{"formula": "CH3CH(CH3)NCHCH(ads) → CH3C(CH3)NCHCH(ads) + H(ads) on Al-terminated NiAl(100)", "xc": "RPBE//rev-vdW-DF2", "remark": "not checked against measurements", "reaction energy with each species adsorbed separately [eV]": 0.33}
{"formula": "interstitial boron near the Si4O5N2/Si(001) heterointerface", "case": "0.5 Å into the amorphous Si4O5N2 from interface 2, bonded to 1 O + 2 Si at charge +1, bonded to 1 N + 1 O + 1 Si at charge -1, Fermi level at the VBM of Si, against α-rhombohedral B", "xc": "hybrid DFT (HSE06)", "remark": "one site in one model; its depth differs with its charge; not checked against measurements", "defect formation energy in charge state +1 [eV]": 1.33}
{"formula": "aqueous conversion of [Ce(C6H6O7)(H2O)6]⁺ (capped square antiprismatic, doublet, ligand bound by 1 alcohol OH and 2 carboxyl O, protonated at carboxyl O and coordinated alcohol O) to [Ce(C6H6O7)(H2O)5]⁺ (square antiprismatic, doublet, ligand bound by 1 alcohol OH and 2 carboxyl O, protonated at carboxyl O and coordinated alcohol O)", "case": "balanced by liquid water; ligand, in any protonation state: citrate", "xc": "r2SCAN-D4/SMD//B3LYP-D4 with no outer waters", "remark": "not checked against measurements; Ce's f orbital was held fixed, which can move it by several kJ/mol", "Gibbs energy change under standard-state conditions at 25 °C [kJ mol⁻¹]": 12.9}
{"formula": "Ge(100)-(2×1), with one H on each dimer atom", "case": "etch step (*Ge)GeI3 → *GeI + GeI2(g) (GeI2 leaving; once the site has reacted with 2 HI), 1.28 nm² cell", "xc": "r2SCAN+rVV10", "remark": "this method missed its lab check on desorption; may include the relief of strain in an etched pit", "ΔE_rxn (to separated products) [eV]": 1.01, "desorption energy of the gas-phase product [eV]": 0.71}
{"formula": "freestanding (101)-oriented Hf0.5Zr0.5O2 thin film 8 cation layers thick, cut from the ferroelectric orthorhombic Pca2_1 phase", "case": "polar axis along c, alternating Hf and Zr planes, 3 NH3 adsorbed per 37 Å² surface cell on each side", "xc": "LDA on r2SCAN+rVV10 geometries", "remark": "not checked against measurements; includes the effect of the field from its faces' net charge; it may have no barrier to the lower form; only metastable", "surface excess energy per unit area relative to the parent crystal and gaseous NH3 at 0 K, averaged over both sides [J/m^2]": 0.278, "excess energy over the bulk monoclinic (P21/c) polymorph and free NH3 molecules at 0 K [meV per cation]": 123.3}
{"formula": "baddeleyite-type hafnia", "case": "Nb substitutional on Hf next to a Zr substitutional on Hf, charge -1, spin 1, about C1 symmetry, nucleus: Zr with 7 O at 1.99 to 2.28 Å, part of the defect, 3.92 Å from the atom with the most spin", "xc": "r2SCAN on HSE06 geometries", "site spin magnetisation (Voronoi-cell integration) [electrons]": 0.028}
{"formula": "amorphous In-Ga-Zn-O (In:Ga:Zn = 10:1:1)", "case": "mean spectrum of 8 random O atoms, melt-quench model no. 7, without defects, 1 eV smearing, energy calibration from the experimental ZnO peak position", "xc": "r2SCAN with half a core hole", "remark": "not checked against measurements; a learned potential made the glass", "O K-edge absorption cross section at the 1st of 2 peaks [Mb]": 0.95, "peak absorption cross section at the oxygen K edge (2nd peak out of 2) [Mb]": 0.89}
{"formula": "hydroxyl-terminated hexagonal La2O3(0001) with a surface OH density of 10.0 nm⁻²", "case": "F atom (bonded to Mo; accepting an H bond from O; one of 4 alike) of intact adsorbed MoF6, at a coverage of 0.83/nm²", "xc": "r2SCAN ΔSCF on r2SCAN+rVV10 geometries", "remark": "not checked against measurements; one of several forms of this termination; the surface is metastable, as it has a lower form; a bond of the surface opens; a little less sure, as it converged slowly", "F 1s core-level shift (CLS) from the line of F bound to Mo in gas-phase MoF6 [eV]": -4.63, "screening contribution to the F 1s binding energy shift with respect to F bound to Mo in gaseous MoF6 [eV]": -1.32}
{"formula": "zinc-blende gallium arsenide", "sg": "F-43m, No. 216", "case": "Ni substitutional on Ga, charge state 0, 3 unpaired spins, defect concentration 1e20 cm⁻³", "xc": "HSE06 (partly with r2SCAN force constants) + T-matrix and Boltzmann transport", "remark": "the same calculation in r2SCAN missed its lab check; leaves out scattering by the defect's spin or reorientation; from a small supercell, whose images affect the defect strongly", "lattice thermal conductivity at 300 K with defect scattering from the mass difference only [W/m·K]": 45.6, "lattice thermal conductivity κL at 300 K including only the force-constant perturbation of the defect [W/m·K]": 28.9}
{"formula": "RuAl (CsCl prototype), Σ3 (111)[1-10] symmetric tilt grain boundary, Mg on Al site", "case": "most stable site, solute coverage of 1 atom per 0.62 nm²", "xc": "DFT (r2SCAN)", "nearest Ru neighbour distance from the Mg solute [angstrom]": 2.70, "nearest Al neighbour distance from the Mg solute [angstrom]": 3.10, "Bader charge of the Mg solute [e]": 1.59, "Voronoi polyhedral volume of the Mg solute atom [Å^3]": 16.3}
{"formula": "YAG (Y3Al5O12)", "sg": "Ia-3d", "case": "K on Al's site, on the 16a site with 6 O neighbours at a mean 1.92 Å", "xc": "DD-RSH-CAM", "remark": "a lower state may be missing; the host's gap may be too wide", "(2−/1−) level relative to the valence band maximum [eV]": 2.82, "(2−/1−) level's depth below the conduction band minimum [eV]": 5.26}
{"formula": "alpha-cristobalite SiO2 (101) surface carrying 4.9 × 10¹⁴ single silanols/cm²", "case": "band of the bend of OH bonded to Si (mixed with the Si-O stretch of OH bonded to Si; motion of the slab's own bonds; the lower in wavenumber of 2 such; one mode per cell) at the reacting site before the step O-SiMe3* + Al2Me6 → O-Al2Me5* + SiMe4 (earlier: SiMe3(NMe2) binds at O-H and loses NMe2 as HNMe2), slab model with a cell area of 1.6 nm²", "xc": "DFT-PBEsol", "remark": "not checked against measurements; rough, from few k-points", "integrated IR absorption intensity per cell, summed over both in-plane polarisations [km/mol]": 86}
{"formula": "IGZO (InGaZnO4)", "sg": "P2/m, No. 10", "case": "Hf substitutional on In next to F in an interstitial position, with an ordered cation distribution, In sublattice site surrounded by 6 O at 2.19 Å on average, net spin moment 1 μB when the charge is +1 and 0 μB when it is 0, in a metastable geometry when it is +1", "xc": "DD-r2SCAN", "(0/1+) level relative to the valence band maximum [eV]": 0.96, "(0/1+) level's depth below the conduction band minimum [eV]": 3.13}
{"formula": "amorphous In-Zn oxide (In:Zn = 1:1)", "case": "In atom (bonded to 6 O; 2.76 Å from the defect) at interstitial H (charge +1; as a hydroxyl; nearest metals Zn at 2.5 Å, Zn at 2.5 Å, Zn at 2.5 Å, In at 2.7 Å and In at 2.8 Å)", "xc": "LAK on r2SCAN geometries", "remark": "such values missed their lab check, which had only other elements; a learned potential made the glass; includes a lasting rearrangement of the glass", "¹¹⁵In C_Q [MHz]": -102}
{"formula": "amorphous In-Ga-Zn-O (In:Ga:Zn = 5:1:6)", "case": "O atom (neighbours Ga at 2.07 Å (which has 4 O), In at 2.16 Å (4 O), In at 2.18 Å (5 O), Zn at 2.18 Å (5 O); 2.15 Å from the defect) at an O vacancy (charge 0; the missing O was bonded to 2 In and 1 Ga; nearest metals In at 1.6 Å, Ga at 1.7 Å, In at 2.4 Å, Zn at 3.3 Å and In at 3.6 Å), 1 eV broadening, energies calibrated against the measured ZnO peak", "xc": "r2SCAN with a full core hole", "remark": "not checked against measurements; a learned potential made the glass; it may ionize in a larger cell", "O K-edge absorption cross section at the 1st of 3 peaks [Mb]": 1.03, "peak absorption cross section at the oxygen K edge (2nd peak out of 3) [Mb]": 0.52, "O K-edge NEXAFS cross section at the 3rd of 3 maxima [Mb]": 0.40}
{"formula": "(0001)-oriented wurtzite-phase ZnO, surface-hydroxylated to 5.6 bridging OH groups/nm²", "case": "surface O atom (bonded to H and 2 Zn; accepting an H bond from O; 0.1 Å above the adsorbate-free surface's top heavy atom; one of 2 alike) beside intact adsorbed HfCp(NMe2)3, at a coverage of 0.92/nm²", "xc": "HSE06 ΔSCF on r2SCAN+rVV10 geometries", "remark": "its lab check passed, but had no case like this; the slab has an unscreened polarization field; partly dissociated, with a bond stretched by over 18%; the slab's own field lowers the top's lines by roughly 0.2 eV against the substrate's; a bond of the surface opens; less sure, as electrons probably drifted into a level that the hole pulls down", "O 1s BE (vs. E_vac of the adsorbate-free surface, one-point calibration to experiment) [eV]": 534.31, "O 1s binding energy shift relative to the substrate peak [eV]": 1.19}
{"formula": "InCp + HCl → InCl + CpH (gas phase)", "xc": "ωB97X-D3(BJ)", "reaction entropy change ΔS at 298 K and a pressure of 1 bar [J/(mol K)]": 23.4, "change in zero-point energy on reaction [kJ mol⁻¹]": 10.4}
{"formula": "zircon-type hafnium silicate", "case": "Fe in an interstitial position, chemical potentials referenced to the elemental phases", "xc": "rev-vdW-DF2 with HSE06 band edges", "remark": "a lower state may be missing; not checked against measurements", "defect formation energy at mid-gap [eV]": 4.24, "equilibrium charge state for a mid-gap Fermi level [e]": 1}
{"formula": "water-phase oxidation of Ge-H in the SiGe model cluster Ge(SiH3)3-H by H2O2 with NH3", "case": "+3 explicit H2O, [preassociated etchant] = 1 M, one-step oxidation", "xc": "ωB97M-V/C-PCM//B3LYP-D4", "remark": "this method missed its lab check; probably too high, as this functional overestimates saddles with a long O-O bond", "Gibbs free energy of activation from the separated reactants, Ge–O and H–O forming, Ge–H and O–O breaking, H transferred, T = 25 °C [kJ mol⁻¹]": 166.9}
{"formula": "clean amorphous Al2O3", "case": "surface O atom (bonded to 2 Al, and to Si of the adsorbate; 0.1 Å above the adsorbate-free surface's top heavy atom) beside reacted SiMe3Cl (split into C3H9Si (on O) and Cl (on Al)), at a coverage of 0.90/nm²", "xc": "r2SCAN ΔSCF on r2SCAN+rVV10 geometries", "remark": "its lab check passed, but had no case like this; one small patch, and a learned potential made the glass; other products may be lower", "O 1s BE (vs. E_vac of the adsorbate-free surface, one-point calibration to experiment) [eV]": 537.74, "O 1s binding energy shift relative to the substrate peak [eV]": 0.87, "initial-state contribution to the substrate-referenced oxygen 1s binding-energy shift [eV]": 0.85, "O 1s final-state shift vs. the substrate line [eV]": 0.02}
{"formula": "zircon (ZrSiO4)", "case": "La substitutional on Zr next to a La substitutional on Zr, charge +2, spin 2, about C2 symmetry, nucleus: Si with 4 O at 1.60 to 1.65 Å, 1.65 Å from the atom with the most spin, mean of 2 alike", "xc": "hybrid DFT (HSE06)", "remark": "the defect's images may have set the spin's place; the isotropic part lacks core polarization", "²⁹Si isotropic hf coupling (Axx + Ayy + Azz)/3 [MHz]": 6.79, "anisotropic part b of the silicon-29 hyperfine interaction (where A∥ = a + 2b) [MHz]": -0.27}
{"formula": "pristine CoSi2(111) terminated by a complete Si–Co–Si triple layer", "case": "C atom (bonded to 3 H and Al) of intact adsorbed AlMeCl2, at a coverage of 0.91/nm²", "xc": "PBEsol ΔSCF on r2SCAN+rVV10 geometries", "remark": "its lab check passed, but had no case like this; at best metastable, as a reacted form is lower", "C 1s binding energy (referenced to the Fermi level, calibrated to one measured line) [eV]": 283.21}
{"formula": "palladium monosilicide (PdSi)", "sg": "Pnma, No. 62", "case": "freestanding 0.56-nm-thick (100)-oriented thin film, 8-atomic-layer slab, Si-terminated on both sides, unrelaxed spacing of 0.97 Å to the subsurface Pd layer", "xc": "PBEsol + non-self-consistent spin-orbit coupling on rescaled r2SCAN geometries", "g(EF), electronic density of states per atom at the Fermi level [states/(eV atom)]": 0.505}
{"formula": "Si(001)(2×1)-H", "case": "band of the twist of BH2 bonded to Ge and Si (mixed with the Ge-B stretch of BH2 bonded to Ge and Si; one mode per cell) at the reacting site after the step BH3(g) + H* → BH2* + H2(g) (at a surface Ge atom next to Si), slab model with a cell area of 2.4 nm²", "xc": "r2SCAN+rVV10", "remark": "the product may have lower forms", "contribution of the assigned motion to the band [%]": 42}